Calculated properties

| crystal | case | functional | normal translational energy of SiH at t = 6.91 fs [eV] | normal translational energy of SiH at t = 14.36 fs [eV] | normal translational energy of SiH at t = 23.42 fs [eV] | normal translational energy of SiH at t = 32.84 fs [eV] | normal translational energy of SiH at t = 44.25 fs [eV] | normal translational energy of SiH at t = 58.58 fs [eV] |
|---|---|---|---|---|---|---|---|---|
| initially bare Si(100), with buckled dimers (p(2×2)), then modified (added H: 1.7 per nm²) | recoil ejection of SiH from the surface, kick along the outward normal to the group SiH as a whole, which has 3 Si-Si bonds to the surface and whose Si lies 1.38 Å below the highest atom, 1.18 nm² cell at 0 K, one trajectory after a recoil of 9.505 eV | r²SCAN molecular dynamics | 8.45 | 6.26 | 3.96 | 2.99 | 2.28 | 1.63 |